At the PBEsol on rescaled r2SCAN geometries level, migration of the chlorine interstitial in TiSi2 (titanium silicide) (space group Fddd) (at rest Cl takes a site of Si and pushes that atom out, with a the shortest axis and c the longest) (remark: not checked against measurements; by separate channels that join only at a higher energy) shows a diffusion barrier in the (010) plane without zero-point correction of 0.99 eV and a diffusion barrier in the (010) plane with r2SCAN zero-point correction of 0.99 eV.